First-principles data

crystal; case; functional; harmonic wavenumber of the band's lowest mode [cm-1]; harmonic wavenumber of the band's highest mode [cm-1]
otherwise H-covered Si(110); band of the Si-H stretch of SiH2 bonded to Cl and Ge (2 modes per cell) at the reacting site before the step SiH2Cl* → SiH* + HCl(g) (at two bonded surface atoms (Ge-SiH2Cl and Ge-H)), 1.3 nm² cell; r²SCAN+rVV10; 2209; 2242